formula, symmetry, system, functional, "Ead (intact CO2, r2SCAN) [eV]"
Pt3SnBi5, P31m, (0001) surface, r2SCAN, -0.08
Heusler LiAg2Sn, -, (110) surface plane, r2SCAN, -0.26
CuAu-ordered InGaSb2, -, (100) surface plane, r2SCAN, -0.15
Mg4Rh7As6, Im-3m, (111) surface plane, r2SCAN, -0.87
NaPb4Se5, Immm, (010) surface plane, r2SCAN, -0.27
Ca2Hg7, P-3m1, (0001) surface plane, r2SCAN, -0.08
BaPtSn3, I4mm, (112) surface plane, r2SCAN, -0.55
CuGa3As2Te2, P-4m2, (001) surface plane, r2SCAN, -0.10
Cu2SiTeSe2, Imm2, (010) surface plane, r2SCAN, -0.14
zinc-blende InBi, -, (110) surface plane, r2SCAN, -0.14
RbSn3As3, Pnma, (001) surface plane, r2SCAN, -0.24
CaZn11, I41/amd, (210) surface, r2SCAN, -0.57
Sc5GeS5, C2/m, (010) surface, r2SCAN, -1.06
LaCu2Sn2, P4/nmm, (001) surface plane, r2SCAN, -1.52
Ba3Ge5, Cmcm, (111) surface plane, r2SCAN, -1.87
Sn3Se3S, P21/m, (101) surface plane, r2SCAN, -0.14
InSn4Bi, C2/m, (111) surface plane, r2SCAN, -0.05